[DD-PBE0 on HSE06 geometries] MgO, Hᵢ-B_Mg pair, charge +1, spin 1/2, about Cs symmetry, nucleus: H with 1 O at 1.15 Å, part of the defect, 1.56 Å from the atom with the most spin (remark: this charge is never the stable one): isotropic ¹H hyperfine coupling a = 184 MHz, axial ¹H hyperfine coupling b (A∥ = a + 2b) = 45.2 MHz, net spin on the atom (in its Voronoi cell) = 0.268 electrons
[HSE] zinc-blende GaAs (F-43m), Mg on Ga's site next to interstitial H, charge -1, spin 1/2, about Cs symmetry, nucleus: H with 1 As at 1.71 Å and 1 Mg at 2.08 Å, part of the defect and with the most spin (remark: this charge is never the stable one; not fully relaxed): isotropic ¹H hyperfine coupling a = 420 MHz, axial ¹H hyperfine coupling b (A∥ = a + 2b) = -1.05 MHz, net spin on the atom (in its Voronoi cell) = 0.234 electrons, net s spin on the atom (in its PAW sphere) = 0.109 electrons
[DD-PBE0 on HSE06 geometries] BN (F-43m), C on B's site next to interstitial H, charge +1, spin 1/2, about C3v symmetry, nucleus: H with 1 N at 1.04 Å and 1 C at 1.27 Å, part of the defect, 1.27 Å from the atom with the most spin: isotropic ¹H hyperfine coupling a = -80.3 MHz, axial ¹H hyperfine coupling b (A∥ = a + 2b) = 73.2 MHz, net spin on the atom (in its Voronoi cell) = 0.110 electrons
[DD-PBE0 on HSE06 geometries] 3C-SiC (F-43m, #216), Hᵢ-P_Si pair, 3C polytype, charge +1, spin 1/2, about C3v symmetry, nucleus: H with 1 C at 1.09 Å and 1 P at 1.72 Å, part of the defect, 1.72 Å from the atom with the most spin (remark: this charge is never the stable one): isotropic ¹H hyperfine coupling a = -13.2 MHz, axial ¹H hyperfine coupling b (A∥ = a + 2b) = 13.6 MHz, net spin on the atom (in its Voronoi cell) = 0.042 electrons